Calculated properties

formula  symmetry  case  experiment  method  remark  result
Rb3KH4Po4  Imm2, no. 44  -  -  GAM  -  atomic volume 36 Å^3/atom
SnGe3  Cm, no. 8  -  -  DFT (LDA)  -  DOS within ~0.4 eV of E_F 0.045 states/eV per atom
Sc2Ga  I4/mmm  -  -  DFT-r2SCAN  doubtful  out-of-plane (c-axis) ρλ product 25.15 10⁻¹⁶ Ω m²
TaWC2  P-3m1, no. 164  -  -  r2SCAN+rVV10  -  atomic volume 11 Å^3/atom
Zn2Pt2Ge  P-3m1, no. 164  -  -  DFT-HSE06  -  computed bandgap 0.0 eV
Pb3ZnS3Se  R3m, no. 160  at the lattice parameters of SnPb3S3Se  -  DFT-HSE06  doubtful: a control may not isolate what it is meant to, or may not be quite as described  computed bandgap 1.2 eV
lutetium stannate (Lu2Sn2O7)  C2/m, no. 12  -  -  SevenNet-l3i5 (machine-learned potential)  without LO-TO splitting  highest-frequency Γ mode without LO–TO splitting 863 1/cm
gallium(III) nitride (GaN)  P4_2/mnm, no. 136  -  GaN (hexagonal, P63mc): bulk modulus 188 GPa  DFT-r2SCAN  -  B_0 185 GPa